DFT results

fluorite-type LaH2 [Fm-3m, #225], +1% (110) biaxial strain by PBEsol → total EPC strength λ 0.196, 300 K electron mean free path 10.56 nm
VAl2 [Cmmm], on the lattice of TiAl2 by r2SCAN → total EPC strength λ 0.428, 300 K electron mean free path 3.728 nm
Y2AuPd [Fm-3m, #225] by r2SCAN → total EPC strength λ 0.624, 300 K electron mean free path 4.522 nm
HfTaNbC3 [P3m1, #156], +2.4% biaxial (11-20) strain at constant perpendicular cell length by PBEsol → total EPC strength λ 0.666, 300 K electron mean free path 4.664 nm
Ta2NbTiN4 [Pmm2, #25], constrained to the Ta2NbVN4 lattice by PBEsol → total EPC strength λ 0.262, 300 K electron mean free path 6.950 nm
SrMgPt2Ga4 [Amm2, #38] by r2SCAN → total EPC strength λ 0.500, 300 K electron mean free path 7.046 nm
AuPt3 [Pmmm, #47], constrained to the RhPt3 lattice by r2SCAN → total EPC strength λ 0.372, 300 K electron mean free path 8.820 nm
CuGaAl [F-43m, #216] by r2SCAN → total EPC strength λ 0.328, 300 K electron mean free path 20.18 nm